At the r²SCAN+U level, ScCrV2O6 (P1) shows a mean Bader charge on scandium atoms of 2.08 e, a mean Bader charge on chromium atoms of 1.87 e, a mean Bader charge on vanadium atoms of 1.95 e and a mean Bader charge on oxygen atoms of -1.31 e.
According to r2SCAN, Y2ZnGe (P21/m) has a mean Bader charge on yttrium atoms of 1.57 e, a mean Bader charge on zinc atoms of -1.30 e and a mean Bader charge on germanium atoms of -1.84 e.
According to r2SCAN, rhombohedral Ba3MgPtO6 (R-3c, no. 167) has a mean Bader charge on barium atoms of 1.54 e, a mean Bader charge on magnesium atoms of 1.74 e, a mean Bader charge on platinum atoms of 1.42 e and a mean Bader charge on oxygen atoms of -1.30 e.
According to r²SCAN+U, tetragonal Mg6CrVO8 (P4/mmm, no. 123) has a mean Bader charge on magnesium atoms of 1.75 e, a mean Bader charge on chromium atoms of 1.40 e, a mean Bader charge on vanadium atoms of 1.45 e and a mean Bader charge on oxygen atoms of -1.67 e.
According to r²SCAN+U, rhombohedral Ni3Fe2V(PO4)6 (R3, no. 146) has a mean Bader charge on nickel atoms of 1.50 e, a mean Bader charge on iron atoms of 2.05 e, a mean Bader charge on vanadium atoms of 2.43 e, a mean Bader charge on phosphorus atoms of 3.89 e and a mean Bader charge on oxygen atoms of -1.43 e.
According to r2SCAN, orthorhombic thorium diarsenide (Pnma, no. 62) has a mean Bader charge on thorium atoms of 1.96 e and a mean Bader charge on arsenic atoms of -0.98 e.
At the r2SCAN level, monoclinic CrAu5 (Cm, no. 8) shows a mean Bader charge on chromium atoms of 0.94 e and a mean Bader charge on gold atoms of -0.19 e.
At the r2SCAN level, trigonal Mg3RhPt2 (P-3m1, no. 164) shows a mean Bader charge on magnesium atoms of 1.61 e, a mean Bader charge on rhodium atoms of -1.27 e and a mean Bader charge on platinum atoms of -1.79 e.
According to r2SCAN, monoclinic Zn2InTeO6 (C2/c, no. 15) has a mean Bader charge on zinc atoms of 1.34 e, a mean Bader charge on indium atoms of 1.96 e, a mean Bader charge on tellurium atoms of 2.81 e and a mean Bader charge on oxygen atoms of -1.24 e.
At the r2SCAN level, orthorhombic YRuZn (Pnma, no. 62) shows a mean Bader charge on yttrium atoms of 1.59 e, a mean Bader charge on ruthenium atoms of -1.41 e and a mean Bader charge on zinc atoms of -0.19 e.
At the r2SCAN level, cubic Pd2AuIn (Fm-3m, no. 225) shows a mean Bader charge on palladium atoms of -0.25 e, a mean Bader charge on gold atoms of -0.32 e and a mean Bader charge on indium atoms of 0.82 e.
According to r2SCAN, monoclinic Ba2Pd6AuSi (C2/m, no. 12) has a mean Bader charge on barium atoms of 1.33 e, a mean Bader charge on palladium atoms of -0.49 e, a mean Bader charge on gold atoms of -0.59 e and a mean Bader charge on silicon atoms of 0.90 e.
According to r2SCAN, monoclinic Ga3BN4 (Cm, no. 8) has a mean Bader charge on gallium atoms of 1.65 e, a mean Bader charge on boron atoms of 2.13 e and a mean Bader charge on nitrogen atoms of -1.77 e.
According to r2SCAN, cubic YScAgIn (F-43m, no. 216) has a mean Bader charge on yttrium atoms of 1.56 e, a mean Bader charge on scandium atoms of 1.46 e, a mean Bader charge on silver atoms of -1.35 e and a mean Bader charge on indium atoms of -1.68 e.
According to r2SCAN, triclinic Mn3Se4 (P-1, no. 2) has a mean Bader charge on manganese atoms of 1.18 e and a mean Bader charge on selenium atoms of -0.88 e.
At the r²SCAN+U level, triclinic CuMn3Cr2(PO4)6 (P1, no. 1) shows a mean Bader charge on copper atoms of 1.41 e, a mean Bader charge on manganese atoms of 2.01 e, a mean Bader charge on chromium atoms of 2.00 e, a mean Bader charge on phosphorus atoms of 3.89 e and a mean Bader charge on oxygen atoms of -1.45 e.
At the r²SCAN+rVV10 level, C32H26F10N2O4 (P-1) shows a mean Bader charge on carbon atoms of 0.35 e, a mean Bader charge on hydrogen atoms of 0.12 e, a mean Bader charge on oxygen atoms of -1.23 e, a mean Bader charge on nitrogen atoms of -1.34 e and a mean Bader charge on fluorine atoms of -0.67 e.
According to r2SCAN, rhombohedral SrAg2Zn9 (R-3m, no. 166) has a mean Bader charge on strontium atoms of 1.28 e, a mean Bader charge on silver atoms of -0.18 e and a mean Bader charge on zinc atoms of -0.10 e.
According to r2SCAN, rhombohedral Nb2CrCo3 (R-3m, no. 166) has a mean Bader charge on niobium atoms of 0.89 e, a mean Bader charge on chromium atoms of 0.21 e and a mean Bader charge on cobalt atoms of -0.66 e.
At the r2SCAN level, Sc2MgPd (P4/mmm) shows a mean Bader charge on scandium atoms of 1.31 e, a mean Bader charge on magnesium atoms of 1.10 e and a mean Bader charge on palladium atoms of -2.85 e.
According to r²SCAN+U, orthorhombic Fe2OF3 (Imma, no. 74) has a mean Bader charge on iron atoms of 1.81 e, a mean Bader charge on oxygen atoms of -1.24 e and a mean Bader charge on fluorine atoms of -0.79 e.
At the r2SCAN level, rhombohedral Y3Co7B2 (R-3m, no. 166) shows a mean Bader charge on yttrium atoms of 1.52 e, a mean Bader charge on cobalt atoms of -0.48 e and a mean Bader charge on boron atoms of -0.58 e.
At the r2SCAN level, tetragonal MnPt2Zn (P4/mmm, no. 123) shows a mean Bader charge on manganese atoms of 1.02 e, a mean Bader charge on platinum atoms of -0.81 e and a mean Bader charge on zinc atoms of 0.61 e.
According to r2SCAN, monoclinic Nb2CoAs (P2_1/m, no. 11) has a mean Bader charge on niobium atoms of 1.09 e, a mean Bader charge on cobalt atoms of -0.94 e and a mean Bader charge on arsenic atoms of -1.25 e.